DFT results

According to PBEsol, rhombohedral Zr2Sn6AsTe15 in R3m has a lattice constant a of 7.917 Å and a c of 40.69 Å.
According to SevenNet-l3i5 (machine-learned potential), the (010) surface of FeB-type YNi in Pnma (6.2 Å film) has a surface energy of 0.94 J/m².
At the PBEsol level, the point defect V_{Si}^{0} (site 1 of 5) in tetragonal SnGeSi14 in P-42m (32-atom supercell, referenced to the pure elements) shows a formation energy E_f of 3.00 eV.
At the rev-vdW-DF2 level, hexagonal ZrN(10-10) in P63/mmc (5.5 Å thin film) (remark: doubtful: it includes the strain energy of another functional's geometry) shows a surface energy of 2.30 J/m².